According to HSE, tetragonal LiAgAl2Te4 in I-4 has a ρ of 4.644 g cm⁻³, a mean nearest-neighbour distance of 2.666 Å, a lattice parameter along the a axis of 6.373 Å, a c of 11.96 Å and an avg. NN distance at the Te site (4 neighbors) of 2.706 Å.
At the r²SCAN+rVV10 level, monoclinic CdCN2 in P21/c (on the lattice of HgCN2) shows a calculated energy gap of 2.13 eV.
According to Stillinger-Weber (force field), Cd5STeSe3 in P1 has a bulk modulus of 53 GPa.
According to LDA (VWN), monoclinic Mg2Pd2Al in C2/m has a near-Fermi-level density of states (DOS, window half-width ≈ 0.4 eV) of 0.360 states/eV per atom.